According to HSE, O-site F in amorphous In-Ga mixed oxide ([In]:[Ga] = 2:1) (O site originally coordinated by Ga (1.83 Å) and two In (2.03, 2.11 Å), EF at the CBM, referenced to ½F2 and ½O2) (remark: a learned potential made the glass; not checked against measurements; one site in one model) has a formation energy (charge +1) of -0.98 eV.